{"formula": "Pt2CdSe3", "sg": "P-3m1, no. 164", "xc": "PET-OMat-S (machine-learned potential)", "lowest optical phonon at the zone centre (negative if imaginary) [cm⁻¹]": 66.75}
{"formula": "Sr2AlFeO6", "sg": "P4/mmm, no. 123", "xc": "PET-OMat-S (machine-learned potential)", "lowest optical phonon at the zone centre (negative if imaginary) [cm⁻¹]": 110.2}
{"formula": "LiBTe2", "sg": "P3m1", "xc": "SevenNet-l3i5 (machine-learned potential)", "lowest optical phonon at the zone centre (negative if imaginary) [cm⁻¹]": 52.41}
{"formula": "TiAl3", "sg": "Cmmm, no. 65", "xc": "r²SCAN", "lowest optical phonon at the zone centre (negative if imaginary) [cm⁻¹]": 96.09}
{"formula": "Cr2CoTl", "sg": "Fm-3m, no. 225", "xc": "SevenNet-l3i5 (machine-learned potential)", "lowest optical phonon at the zone centre (negative if imaginary) [cm⁻¹]": -73.31}
{"formula": "V2SnGe", "sg": "Pmmm, no. 47", "xc": "PET-OMat-S (machine-learned potential)", "lowest optical phonon at the zone centre (negative if imaginary) [cm⁻¹]": -107.1}
{"formula": "Al3As2Sb", "sg": "P3m1, no. 156", "case": "(0001)-plane biaxial strain: +1%", "xc": "r²SCAN", "lowest optical phonon at the zone centre (negative if imaginary) [cm⁻¹]": 40.13}
{"formula": "wurtzite AlAs", "xc": "GFN1-xTB (tight binding)", "lowest optical phonon at the zone centre (negative if imaginary) [cm⁻¹]": 38.35}